Simulation summary

Q: What does vdW-DF give for the (110) surface of IrBi2 (C2/m) (7.8 Å film)?
A: The near-Fermi-level density of states (DOS, window half-width ≈ 0.2 eV) is 0.586 states/eV per atom.

Q: What does DFT-HSE06 give for the (10-10) surface of Y3PtZn3Si2 (P-62m) (11.7 Å film)?
A: The near-Fermi-level density of states (DOS, window half-width ≈ 0.2 eV) is 0.330 states/eV per atom.

Task: estimate the DFT-HSE06 result for the Sc_i⁰ defect in Sc6InS4 (P21/m) (44-atom supercell, referenced to the pure elements) (remark: doubtful: it includes the strain energy of another functional's geometry).
Answer: defect formation energy 3.93 eV

Task: estimate the DFT (LDA) result for a sheet of TiSn3S2Se6 (Cm) (1 monolayer).
Answer: near-Fermi-level density of states (DOS, window half-width ≈ 0.2 eV) 0.133 states/eV per atom

Q: What does DFT-PBEsol give for the (100) surface of Li3NbO4 (lithium orthoniobate) (I4/mmm) (8.2 Å thick film)?
A: The conduction band minimum below the vacuum level is 3.37 eV.

Q: What does DFT-PBEsol give for ordered Ba0.5Sr0.5F (R-3m)?
A: The atomic volume is 27.5 A^3/atom.

Q: What does DFT-PBEsol give for the V_Lu⁰ defect in CaLu2O4 (Fd-3m) (28-atom supercell, referenced to the pure elements)?
A: The defect formation energy is 12.86 eV.

Task: estimate the DFT-r2SCAN result for the V_Al⁰ defect in LaIrAl (Pnma) (24-atom supercell, referenced to the pure elements).
Answer: defect formation energy 2.11 eV

Q: What does DFT-r2SCAN give for the (001) surface of NbRuP (Pnma) (7.1 Å thick film)?
A: The mean distance to the closest neighbouring atom is 2.423 Å, the slab thickness between the outermost nuclei is 5.681 Å and the separation of the closest pair of atoms is 2.323 Å.

Q: What does DFT-HSE06 give for the (101) surface of Pr2O2Te (praseodymium oxytelluride) (I4/mmm) (3.8 Å thick film)?
A: The maximum local spin moment is 1.902 μB.

Task: estimate the WC result for a neutral Pd-on-Ag antisite (next to 8 Ba) in Ba6PdAg5 (C2/m) (36-atom cell).
Answer: near-Fermi-level density of states (DOS, window half-width ≈ 0.4 eV) 0.740 states/eV per atom

Q: What does DFT-HSE06 give for the (010) surface of WNiAl (Cmmm) (14.7 Å thick film)?
A: The near-Fermi-level density of states (DOS, window half-width ≈ 0.2 eV) is 0.541 states/eV per atom.